Computed values

[LDA on r2SCAN+rVV10 geometries] a free-standing (111) film of 6 cation layers cut from polar orthorhombic (Pca21) ZrO2, polar axis c, 1×2 cell, with 2 × (OH⁻ added on the positive face and H⁺ added on the negative face), doped with 1 Si for Zr per 92 Å² cell, dopants in the outermost cation layer at the polarization's positive face (remark: the same calculation in r2SCAN+rVV10 missed its lab check; includes a lasting rearrangement of the host): segregation energy relative to the film center (negative = favorable) = -1.815 eV per Si